Calculated properties

Crystal, Symmetry, Case, Method, Result
C4H6Cl10Sn4, "P-1, No. 2", -, DFT (LDA), "theoretical direct gap Eg,dir 2.918 eV"
intermetallic MoMnPt4Al2, "P4mm, No. 99", -, DFT-PBEsol, theoretical energy gap 0.00 eV
Sc4C3, I-43d, -1.6% biaxial strain in the (110) plane, r²SCAN-L, strain energy 5.675 meV/atom; half-trace of the in-plane stress tensor (compression negative) -3.888 GPa
KLaHf2O6 (potassium lanthanum hafnium oxide), "P4/mmm, No. 123", on the lattice of KLaTi2O6, revTPSS, "theoretical direct gap Eg,dir 3.693 eV"
CuAgSb2O4, "P1, No. 1", -, DFT-HSE06, "theoretical direct gap Eg,dir 2.669 eV"
Zn3Se2Te, "P3m1, No. 156", -, DFT-PBEsol, formation energy from the elements -0.55 eV per atom
MgSn5O6 (magnesium tin oxide), "P4mm, No. 99", +2% biaxial strain in the (001) plane, DFT-r2SCAN, effective mass of electrons 0.37 m_0
Cu4P3S4, "P-1, No. 2", -2.4% biaxial strain in the (001) plane, DFT-r2SCAN, atomic volume 17.7 Å³/atom
MgZn3Po4, "P-43m, No. 215", -, revM11, theoretical energy gap 4.21 eV
Zr2FeNi9, P4/mmm, -, DFT-HSE06, magnetic moment 0.50 Bohr magnetons per atom
Rb2PbCd2Se4, C2/m, at 2 GPa, DFT-r2SCAN, atomic volume 29.6 Å³/atom
intermetallic Ti4Mn3Fe, "P4/mmm, No. 123", +3% biaxial strain in the (100) plane, DFT-r2SCAN, c 12.21 Å; volumetric mass density 6.352 g cm⁻³; mean NN distance 2.596 Å; shortest Mn nearest-neighbour distance 2.592 Å; longest Mn bond length in the first coordination shell 2.604 Å; εzz (z normal to the (100) plane) -1.833 %